Calculated properties

Compound; Space group; Case; Functional; Remark; Transverse ordinary magnetoresistance Δρ/ρ0 (three-axis mean, B × mean free path = 100 T·nm) [%]; Transverse ordinary magnetoresistance Δρ/ρ0 (three-axis mean, B × mean free path = 1000 T·nm) [%]; Three-axis-averaged longitudinal orbital magnetoresistance at Bλ = 100 T·nm [%]; Three-axis-averaged longitudinal orbital magnetoresistance at Bλ = 1000 T·nm [%]
Li2Sn5; P4/mbm; r2SCAN structure; r2SCAN + Boltzmann transport with a constant mean free path; not checked against measurements; 7.5; 110; 3.7; 46